KInTe$_2$(100) with a LaGa$_2$(0001) overlayer | r²SCAN+rVV10 (remark: this method failed a lab check: work of separation) | ideal work of separation (W$_{sep}$): 1.76 J/m²
Hf$_2$S(0001) with a Mo$_3$Ge(111) overlayer | r²SCAN+rVV10 | ideal work of separation (W$_{sep}$): 4.63 J/m² | smallest cross-interface atomic separation: 2.65 Å | work function of the film minus that of the substrate: 0.108 eV
Si(110) with a NaHoS$_2$(10-14) overlayer, fit 3 | r²SCAN+rVV10 | ideal work of separation (W$_{sep}$): 0.753 J/m² | smallest cross-interface atomic separation: 2.25 Å | interfacial dipole energy: -1.89 eV
K$_2$Te(110) with an Au(110) overlayer, fit 2 | r²SCAN+rVV10 (remark: this method failed a lab check: work of separation) | ideal work of separation (W$_{sep}$): 1.04 J/m²